First-principles data

According to HSE06, Ca3Ce2HfN6 (space group C2/m) has a calculated bandgap of 2.24 eV.
According to HSE06, monoclinic Rb3NaTh2S6 (space group C2/m, no. 12) has a calculated bandgap of 3.88 eV.
At the HSE06 level, Ba(PF6)2 (space group P-4m2) shows a calculated bandgap of 10.10 eV.
At the HSE06 level, hexagonal Ni2ZrSi (space group P63/mmc, no. 194) shows a calculated bandgap of 0.00 eV.
According to r2SCAN, hexagonal MnAuGa (space group P-6m2, no. 187) has a calculated bandgap of 0.00 eV.
At the r2SCAN+rVV10 level, orthorhombic Rb2EuI4 (space group Pbam, no. 55) shows a calculated bandgap of 1.35 eV.
At the HSE06 level, cubic PtAgBi (space group F-43m, no. 216) shows a calculated bandgap of 0.00 eV.
According to r2SCAN, CaPd2P2 (space group P4/mmm) has a calculated bandgap of 0.00 eV. In experiments on CaPd2P2 (ThCr2Si2 type, I4/mmm), the band gap is 0 eV (a metal, no gap).